Computed values

Formula & Symmetry & System & Theory & Result \\
\hline
MoAuAl & I4mm & on the lattice of NbAuAl & r2SCAN-L & DOS near EF (about ±0.2 eV) 0.943 states/eV per atom; Fermi-surface average of vF 2.884 10⁵ m/s \\
TaO2F & Imma & - & SevenNet-0 (machine-learned potential) & atomic volume 15.6 Å³/atom \\